Simulation summary

PBE gives Cd₅Se₃Te₂ [Imm2, orthorhombic] a maximum distance from Se to its first-shell neighbors of 2.712 Å.
PBE gives Cd₂MgZnS₂Se₂ [Fmm2, orthorhombic] (-2.4% uniaxial strain along [010]) a maximum distance from Se to its first-shell neighbors of 2.653 Å and a strain averaged over the two transverse directions of 0.801 %.
PBE gives GeSc2Se2Te2 [Imm2] (-3.6% uniaxial strain along [001]) a maximum distance from Se to its first-shell neighbors of 2.907 Å and a strain averaged over the two transverse directions of 0.403 %.
rev-vdW-DF2 gives CrNbS₂Se₂ [P2/m, monoclinic] (+1.2% uniaxial strain along [010]) a maximum distance from Se to its first-shell neighbors of 2.602 Å and a strain averaged over the two transverse directions of -0.259 %.
r²SCAN predicts that Mn₂SeTe [P2/m, monoclinic] (-3% uniaxial strain along [001]) has a maximum distance from Se to its first-shell neighbors of 2.844 Å and a strain averaged over the two transverse directions of 0.728 %.
r2SCAN+rVV10 predicts that PbSnSSe [Amm2, orthorhombic] has a maximum distance from Se to its first-shell neighbors of 3.001 Å.
PBEsol predicts that TaNbSe₅ [Amm2, orthorhombic] has a maximum distance from Se to its first-shell neighbors of 2.639 Å.
r²SCAN gives Cu₃NbSe₂S₂ [Cmm2, orthorhombic] (+1% biaxial strain in the (001) plane) a maximum distance from Se to its first-shell neighbors of 2.493 Å and an out-of-plane strain normal to (001) of -0.308 %.